Simulation summary

ordered Mg₀.₇₅Zn₀.₂₅O (space group Pm-3m) was studied in HSE06, where its calculated smallest valence-to-conduction band gap at the same k-point equals 5.185 eV.

Within HSE06+D3(BJ), m-GaTe (+1.5% [010] uniaxial strain) is found to have a calculated smallest valence-to-conduction band gap at the same k-point of 1.544 eV. As measured, unstrained GaTe (layered, C2/m) has a band gap of 1.8 eV (0 K).

Within LAK, CaFeMnGe2 (space group I-4m2) is found to have a magnetic moment per atom of 1.24 μB per atom.

Within vdW-DF2, AlInSbBi (space group Pmm2) (-2.4% biaxial (010) strain at constant perpendicular cell length) (remark: without LO-TO splitting) is found to have a highest Γ-point phonon frequency of 274 cm-1.

Within r2SCAN, Zr₂S (space group P-3m1) is found to have a product of resistivity and electron mean free path in the ab plane of 35.12 10⁻¹⁶ Ω m² and a ρλ along the c-axis of 19.35 10⁻¹⁶ Ω m².

9R-RuBaO₃ (-0.8% [0001] uniaxial strain) was studied in PET-MAD-S 1.6 (machine-learned potential), where its wavenumber of the lowest-lying optical phonon at the Brillouin zone centre (negative if imaginary) equals 49.55 cm-1.

Within optB88-vdW, Ca₄PBr₅ (space group C2/m) (remark: doubtful: it includes the strain energy of another functional's geometry) is found to have an E_form of -2.20 eV per atom.

Within PBEsol, SrRu2GeP (space group I4mm) is found to have a product of resistivity and electron mean free path in the ab plane of 20.06 10⁻¹⁶ Ω m², a ρλ along the c-axis of 11.91 10⁻¹⁶ Ω m², an isotropic Poisson ratio (VRH) of 0.211, a longitudinal acoustic velocity (polycrystalline average) of 5.049 km s⁻¹, a speed of sound (shear waves, polycrystal) of 3.057 km s⁻¹ and a θD from elastic constants of 385.4 K.

Within WC, PdRuHf₂ (space group Fm-3m) (remark: without LO-TO splitting) is found to have a highest Γ-point phonon frequency of 157 cm-1.

Within r2SCAN, IrPtSi (space group F-43m) (remark: without LO-TO splitting) is found to have a highest Γ-point phonon frequency of 367 cm-1.

AuAg₂Pd₆Mg₃ (space group C2/m) (+0.8% (001) biaxial strain) was studied in PBEsol, where its average volume per atom equals 15.6 Å³/atom.

Within r2SCAN, Bi₂NiIn₂Ag (space group F222) is found to have a density of states within about 0.4 eV of the Fermi energy of 0.458 states/eV per atom.

Within r2SCAN, Ti6Ga2P (space group P-62m) is found to have a unit cell dimension a of 6.939 Å, a unit-cell parameter c of 3.427 Å, a ρ_calc of 5.317 g/cc and an average nearest-neighbour interatomic distance of 2.580 Å.

Ga₂Sc₆N (space group Fm-3m) was studied in SCAN, where its density of states within about 0.2 eV of the Fermi energy equals 0.903 states/eV per atom.

MgScCuSn (space group F-43m) was studied in HSE06, where its calculated energy gap equals 0.00 eV.

CdSr₂O₃ (space group I4/mmm) was studied in MACE-MPA-0 (machine-learned potential) (remark: without LO-TO splitting), where its highest Γ-point phonon frequency equals 437 cm-1.